Compound	Case	Functional	Remark	Result
AbA/BaB/AcA/CaC-stacked 4-layer WS2	stacking listed bottom to top, anions in uppercase	LDA	not checked against measurements	interlayer gap d between layers 1 and 2 from the bottom, measured between facing atomic planes 2.945 angstrom; interlayer gap d between layers 2 and 3 from the bottom, measured between facing atomic planes 2.944 angstrom; interlayer gap d between layers 3 and 4 from the bottom, measured between facing atomic planes 2.944 angstrom
a 5-layer stack of MoS2 in AbA CaC AbA BcB CaC stacking	sites lettered from the bottom, anions in capitals	LDA	not checked against measurements	interlayer gap d between layers 1 and 2 from the bottom, measured between facing atomic planes 2.891 angstrom; interlayer gap d between layers 2 and 3 from the bottom, measured between facing atomic planes 2.900 angstrom; interlayer gap d between layers 3 and 4 from the bottom, measured between facing atomic planes 2.898 angstrom; interlayer gap d between layers 4 and 5 from the bottom, measured between facing atomic planes 2.890 angstrom